Simulation summary

HSE06 hybrid DFT predicts that Sr$_2$Ca$_2$Sb$_2$Te (I4/mmm) has an electron effective mass of 0.12 electron masses.

r2SCAN meta-GGA predicts that Zn$_6$Hg$_2$S$_6$TeSe (Imm2) ((001) plane strained biaxially by +1.6%, remaining dimensions unchanged) has an electron effective mass of 0.13 electron masses.

BEEF-vdW gives titanium nickel platinum phosphide (Ti$_3$Ni$_3$PtP$_4$) (Cm) an electron effective mass of 1.82 electron masses.

SOGGA predicts that Li3NbS2Se2 (Cmm2) (-1.6% biaxial strain in the (100) plane) (remark: doubtful) has an electron effective mass of 1.63 electron masses.

DFT (PBEsol) predicts that potassium sodium thallium chloride (KNaTl$_2$Cl$_8$) (I$\bar{4}$) (ε_[100] = -3%, uniaxial) has an electron effective mass of 0.51 electron masses.

DFT (PBEsol) predicts that zircon-type LuVO$_4$ ((001) biaxial strain, ε = +1.5%) has an electron effective mass of 1.11 electron masses.

rev-vdW-DF2 predicts that Mo$_3$S$_4$Se$_2$ (Cm) ((001) biaxial strain, ε = -1.5%) (remark: doubtful) has an electron effective mass of 0.61 electron masses.

HSE06 hybrid DFT gives barium tantalum sulfide (BaTa$_2$S$_6$) (C2/m) ((100) plane strained biaxially by +2%, remaining dimensions unchanged) an electron effective mass of 0.75 electron masses.